DFT results

HSE06 on r2SCAN+rVV10 geometries run on t-phase (P42/nmc) Hf0.5Zr0.5O2 with La and Ti dopants on 12.5% and 6.25% of the cation sites and compensating vacancies on 3.12% of the O sublattice, stress-free, Hf13Zr13La4Ti2O62 SQS supercell, one configuration (remark: the same calculation in r2SCAN+rVV10 missed its lab check; the tetragonal cell is distorted, and is tetragonal only on average) finished: energy difference from the polar Pca2_1 phase, E − E(Pca2_1) = -28.1 meV per formula unit